DFT results

With PBEsol on HSE06 geometries, we obtain for Li on Ga's site next to a vacancy of N in wurtzite GaN (P63mc) (charge 0, spin 1/2, about Cs symmetry, nucleus: Ga with 4 N at 1.93 to 1.98 Å, 6.21 Å from the atom with the most spin) (remark: this charge is never the stable one; rough, as it's sensitive to the k-mesh; the isotropic part lacks core polarization) an isotropic hyperfine parameter a(⁶⁹Ga) of 24.9 MHz and a ⁶⁹Ga anisotropic hyperfine parameter b (A∥ = a + 2b) of 1.27 MHz.
Calculations on oxygen interstitial (O_i) in low-density amorphous InGaZnO4, density 5.53 g/cc (at a site where it rests at charge 0 as a peroxide ion, with O bonded to Zn at 2.00 Å, In at 2.16 Å, and O bonded to Zn at 2.06 Å, Zn at 2.11 Å, In at 2.28 Å, Fermi level at the conduction band minimum, against ½O2) with HISS (remark: a learned potential made the glass; not checked against measurements, and a related check on crystals missed; a single hole may be bound too weakly; one site in one model) yield an E_form, charge state -1 of -0.14 eV.